Formula; Space group; System; Theory; Remark; Result
one Pb atom on free-standing monolayer h-BN with a 21.8° tilt boundary of pentagons and heptagons, with B-B bonds; -; -; RPBE on r2SCAN+rVV10 geometries; the same calculation in r2SCAN+rVV10 missed its lab check; "binding energy (at its deepest site, against the free atom, positive if bound) 0.19 eV; energy relative to the free atom (at the transition state for passing through) 6.54 eV; energy relative to an adatom on the pristine sheet (at its deepest site) -0.17 eV; energy relative to an adatom on the pristine sheet (at the transition state for passing through) 6.56 eV"
aluminum; Fm-3m; Ru-F complex (substitutional Ru and off-center substitutional F on two Al sites), cell with 108 lattice sites, actual separation 4.46 Å, nominal site separation 4.88 Å, 1 bridging host atom, F 3-fold coordinated to Al; RPBE on rescaled r2SCAN geometries; "the same calculation in r2SCAN missed its lab check on indium's pairs in Cu and Ag; takes r2SCAN's k-mesh correction, which is too large for this functional; may include binding to the vacancy beside F; may not be converged with the k-mesh"; binding energy (positive if they attract) 0.095 eV
amorphous In-Ga-Zn oxide (In:Ga:Zn = 2:1:1); -; "Ga atom (neighbours O at 1.85, 1.89, 1.92, 1.95 and 2.28 Å; nearest metal Zn at 3.05 Å), defect-free, quenched sample 4"; r2SCAN ΔSCF; "not checked against measurements; a learned potential made the glass"; core-level Ga 2p binding-energy shift (relative to its element's mean in the defect-free film) 0.20 eV
germanium; -; nitrogen at a substitutional site, at the measured lattice, charge -1, atom: Ge with 3 Ge at 2.46 to 2.47 Å and 1 N at 3.05 Å, 3.1 Å from the defect; r2SCAN ΔSCF; "such values missed their lab check; one k-point can split like atoms by about 0.3 eV"; "core-level Ge 2p binding-energy shift (relative to the perfect crystal) -1.07 eV; initial-state part of the Ge 2p shift (relative to the perfect crystal) -1.02 eV; final-state (screening) part of the Ge 2p shift (relative to the perfect crystal) -0.05 eV"
formation of Ni(TMEDA)Cl* and Al(CH3)2Cl2* from Ni(TMEDA)Cl2* and Al(CH3)2Cl* over Al/Ni-terminated NiAl(110); -; tmeda: tetramethylethylenediamine; rev-vdW-DF2; "this method missed its lab check; the path may rise further; only an estimate, as no saddle converged; further bonds break past the saddle"; activation barrier from the separately adsorbed reactants 0.48 eV
Lu- and Nb-codoped o-HfO2 (Pca2₁), Lu at 12.5% and Nb at 12.5% of the cation sublattice; -; stress-free, one Hf24Lu4Nb4O64 SQS, homogeneous ferroelectric reversal along the tetragonal-mediated path; r2SCAN+rVV10; "this method missed its lab check; real films switch at far lower fields"; "intrinsic coercive field from the path's steepest slope (forward) 13.4 MV/cm; intrinsic coercive field from the path's steepest slope (backward) 15.2 MV/cm"
gaseous GeMe2F; -; name: fluorodimethylgermanium; ωB97X-D3(BJ); -; zero-point energy 2.040 eV
interstitial H in a non-crystalline In-Ga-Zn mixed oxide (In:Ga:Zn = 10:1:1 by moles of metal); -; site-averaged; HSE06 (relaxed in HSE06); "a learned potential made the glass; not checked against measurements; some of its traps are shallow in r2SCAN, and may ionise in a larger cell"; energy as a hydroxyl beside two trapped electrons less that as a hydride (charge -1) -0.39 eV
CuAl; C2/m; fluorine interstitial, lattice parameter β = 125 deg; RPBE; not checked against measurements; "formation energy relative to that of F's most stable site (extreme Cu-rich limit, where a native defect costs no energy) 0.19 eV; formation energy relative to that of F's most stable site (extreme Al-rich limit, where a native defect costs no energy) 0.59 eV; formation energy relative to that of F's most stable site (chemical potentials midway between their two extremes) 0.39 eV"
amorphous In-Zn oxide (In:Zn = 1:1); -; "In atom (bonded to 6 O; to 5 O without the defect; 2.74 Å from the defect) at interstitial H (charge -1; as a hydroxyl; nearest metals In at 2.7 Å, In at 2.7 Å, In at 2.9 Å, In at 3.1 Å and Zn at 3.1 Å)"; DFT (r2SCAN); "such values missed their lab check, which had only other elements; a learned potential made the glass; it may ionize in a larger cell; metals trap two of the electrons, and in HSE06 such forms are almost never as stable as charge +1; includes a lasting rearrangement of the glass"; "quadrupole coupling C_Q of ¹¹⁵In -310 MHz; field-gradient asymmetry η 0.56"
stepwise complex formation reaction [CrCl(H2O)5]²⁺ + Cl⁻ ⇌ [CrCl2(H2O)4]⁺ + H2O in aqueous medium; -; -; ωB97M-V/SMD//B3LYP-D4 with no outer waters; "this method missed its lab check; the method's mean absolute error on like measurements is 8.1 log units"; "log10 of the binding constant at 25 °C 10.1; standard Gibbs energy of reaction at 25 °C -57.6 kJ/mol"
amorphous InGaZnO4 surface with OH at an areal density of 6.9 nm⁻²; -; "surface Ga atom (bonded to 5 O; 1.8 Å below the surface's top heavy atom)"; HSE06 ΔSCF on r2SCAN+rVV10 geometries; "its lab check passed, but had no case like this; one small patch, and a learned potential made the glass; the surface is metastable, as it has a lower form; its calibration, in a metal, may not carry over"; core-level Ga 2p3/2 binding energy (from the vacuum level, calibrated to one measured line) 1122.42 eV
amorphous oxide with a metal composition of In:Ga:Zn = 1:1:2; -; "Ga atom (neighbours O at 1.78, 1.87, 1.87 and 1.90 Å; nearest metal Ga at 2.81 Å), defect-free quenched configuration #1"; r2SCAN ΔSCF; "not checked against measurements; a learned potential made the glass"; core-level Ga 2p binding-energy shift (relative to its element's mean in the defect-free film) -0.01 eV
the gas-phase protolysis TiCpCl3 + HCOOH → Ti(HCOO)CpCl2 + HCl; -; -; r2SCAN-D4//ωB97X-D3(BJ); "the same calculation in ωB97M-V missed its lab check on activation energies; the saddle lies below the separated products"; activation enthalpy at 298 K (from separated reactants, singlet path) 15.1 kJ/mol
a-SiO2 slab with 4.1 surface OH per nm²; -; "AlCl3 adsorbed on a full inhibitor layer of (dimethylamino)trimethylsilane (bound by SiMe3(NMe2) + H* → SiC3H9* + C2H7N; 2.8 per nm²), less one molecule per cell,, at a gas pressure of 10 Pa, in a 1.45 nm² simulation cell"; transition-state theory on rev-vdW-DF2//r2SCAN+rVV10; "not checked against measurements; one patch of a glass that a learned potential made; the slab has a lower form; with estimated vibrations"; log10 of the equilibrium fractional coverage by the intact molecule, ignoring reactions (250 °C) -1.2
VAl3; I4/mmm; (101) surface, outer planes as cut: Al/Al/Al/V at depths of 0.0/0.9/1.7/2.6 Å, axes: 3.8 × 3.8 × 8.3 Å; r2SCAN+rVV10//rev-vdW-DF2; not checked against measurements; surface energy (at mid-range chemical potentials) 2.02 J/m2
Ce:Hf0.25Zr0.75O2 in the antipolar Pbca phase, 3.12 cation% Ce; -; stress-free, Zr24Hf7CeO64 SQS supercell, one configuration; r2SCAN+rVV10; -; "effective coordination number of O 3.4; mean bond length of O 2.148 Å"
gaseous SnF4(thf); -; thf: tetrahydrofuran; PBE0-D3(BJ); -; "dipole moment 7.43 D; HOMO energy -9.23 eV; computed HOMO-LUMO gap 7.21 eV; zero-point energy 335.4 kJ/mol; standard entropy at 298 K 469 J/(mol K); harmonic wavenumber of the strongest infrared band 645 cm-1"
a-Al2O3 slab with 7.2 surface OH per nm²; -; "reaction C6H15OSi* + H* → C6H16OSi at a full inhibitor layer of butyl(dimethylamino)dimethylsilane (bound by SiMe2(nBu)(NMe2) + H* → SiC6H15* + C2H7N; 2.7 per nm²), supercell area of 1.11 nm²"; HSE06-D3(BJ)//r2SCAN+rVV10; "r2SCAN+rVV10 missed its lab check on layers' densities and losses; one patch of a glass that a learned potential made; the slab has a lower form"; "activation barrier 0.47 eV; reaction energy (to the adsorbed products) 0.33 eV; reaction energy (to the separated products) 1.66 eV; desorption energy of the gaseous product 1.33 eV"
Al2Sc; Fd-3m; V_AlV_Sc; r2SCAN + transition-state theory with r2SCAN vibrations; this method missed its lab check on diffusion in compounds; log10 of the defect's own diffusion coefficient in cm²/s at 300 °C -10.0
dissociative electron attachment to gas-phase GaH2(OH2) giving GaH(OH2)⁻ (a weakly bound complex of fragments) + H; -; -; B2GP-PLYP-D3(BJ)//ωB97X-D3(BJ); not checked against measurements; thermochemical threshold energy at 0 K 1.51 eV
clean Ru(0001) surface; -; "surface Ru atom (bonded to 9 Ru, and to C and Ru of the adsorbate; 0.2 Å above the adsorbate-free surface's top heavy atom; one of 2 alike) beside reacted RuCpEt(CO)2 (split into C8H10ORu (on Ru) and CO (on Ru)), surface coverage 0.99 nm⁻²"; r2SCAN on r2SCAN+rVV10 geometries; other products may be lower; "Bader charge of Ru (ground state) 0.08 e; Bader charge of Ru (with the core hole, counting its charge) -0.22 e; range of the initial-state Ru 3d5/2 shifts over the like atoms (highest less lowest) 0.07 eV"
wurtzite GaN with B on 8.33% of the cation sites; -; (0001) film at 0% biaxial strain, one quasi-random Ga44B4N48 cell, uniform polarization reversal through the layered hexagonal structure; DFT-PBEsol; not checked against measurements; "switching barrier 469.1 meV per formula unit; energy of the reversed state relative to the start, with the dopants left in place 0.0 meV per formula unit"
baddeleyite-type (P21/c) Hf0.5Zr0.5O2 with Si substituting 3.12% of the cations and uncompensated vacancies on 3.12% of the O sites; -; stress-free, Zr16Hf15SiO62 SQS supercell, one configuration; r2SCAN+rVV10; not checked against measurements; "shortest edge of the pseudocubic cell 5.115 Å; middle edge of the pseudocubic cell 5.202 Å; longest edge of the pseudocubic cell 5.267 Å"